Calculated properties

monoclinic In4GaAl2N7 (space group Cm), tin on the indium site (site 1 of 4), 1 of 8 replaced
functional: PBEsol
calculated maximum bandgap in the neighbourhood of the Fermi energy: 0.399 eV
calculated occupied-unoccupied gap: 0.000 eV

orthorhombic Na2PtTe2 (space group Cmc21), phosphorus on the tellurium site (5-fold site), 1 of 12 replaced
functional: PBEsol
remark: doubtful: the moment doesn't fit the electron count, so bands are partly filled on this k-mesh
total spin moment per cell: 0.778 Bohr magnetons
largest single-site spin moment (m_max): 0.188 Bohr magnetons